Formula & Symmetry & System & Functional & Remark & Result \\
\hline
Ba$_{2}$FeGe$_{2}$O$_{7}$ & P-42$_{1}$m & substitutional bismuth on the germanium site (Bi$_\text{Ge}$), on 1 of 8 sublattice sites & HSE06 & doubtful: the cell isn't fully relaxed & computed maximum gap around the Fermi energy 2.082 eV; computed energy of the lowest unoccupied state relative to the highest occupied state 2.082 eV; M$_{tot}$ per cell 17 μ_B; largest single-site spin moment (m$_{max}$) 3.884 μ_B \\
CdZnTe$_{2}$ & Cm & - & r2SCAN & - & computed band gap 1.37 eV \\
CoAl6Si2 & P-62m & - & r2SCAN & - & DOS within ~0.4 eV of E$_{F}$ 0.220 states/eV per atom \\
Ca$_{2}$Pd(10-10) slab & P-62m & film 20.5 angstroms in thickness & LDA & - & workfunction 1.76 eV \\
L12 MnPt$_{3}$(311) slab & Pm-3m & film 3.5 angstroms in thickness & PBEsol & - & specific surface energy 2.34 J/m² \\
BaMg$_{5}$Ga$_{2}$ & Immm & neutral magnesium vacancy (V$_\text{Mg}$) (9-fold site), 32-atom supercell, elemental reference states & PET-OMat-S (machine-learned potential) & - & formation energy E$_{f}$ 1.09 eV \\
ScHfAg(001) slab & Pnma & film 18.1 angstroms in thickness & PBEsol & - & DOS within ~0.2 eV of E$_{F}$ 1.505 states/eV per atom \\
WFe$_{2}$Ni(100) slab & I-4m2 & film 7.2 angstroms in thickness & r2SCAN+rVV10 & - & workfunction 4.73 eV \\
W$_{3}$O$_{8}$ & P2/c & substitutional tantalum on the tungsten site (Ta$_\text{W}$) (site 1 of 2), on 1 of 12 sublattice sites & vdW-DF-cx & - & DOS within ~0.4 eV of E$_{F}$ 0.383 states/eV per atom \\
La2PbSnO6 & R3 & neutral Pb vacancy, 40-atom cell & r2SCAN+D3(BJ) & - & computed maximum gap around the Fermi energy 1.706 eV; computed energy of the lowest unoccupied state relative to the highest occupied state 1.208 eV \\
TaPt$_{2}$S$_{3}$Se$_{3}$ & Cm & isolated sheet, 2 monolayers & r2SCAN+D3(BJ) & - & mean nearest-neighbour (NN) spacing 2.419 angstrom; thickness between the outermost atoms 8.916 angstrom; average interlayer distance d 5.755 angstrom \\
PtSe4V & - & 2D form & WC & - & computed energy of the lowest unoccupied state relative to the highest occupied state 0.159 eV \\
TiWO4 & Pnc2 & - & vdW-DF-cx & doubtful: it includes the strain energy of another functional's geometry & formation enthalpy -2.62 eV per atom \\
Ag$_{2}$Cu & P4/nmm & substitutional platinum on the silver site (Pt$_\text{Ag}$) (13-fold site), on 1 of 16 sublattice sites & HSE06 & - & substitutional energy -0.50 eV \\
HgZn$_{3}$Se$_{3}$Te & P3m1 & neutral tellurium vacancy (V$_\text{Te}$), 32-atom supercell, elemental reference states & r2SCAN & - & formation energy E$_{f}$ 0.23 eV \\
Cu$_{3}$AsTe$_{4}$ & I-42m & substitutional bismuth on the arsenic site (Bi$_\text{As}$), on 1 of 4 sublattice sites & HSE12 & - & DOS within ~0.4 eV of E$_{F}$ 0.115 states/eV per atom \\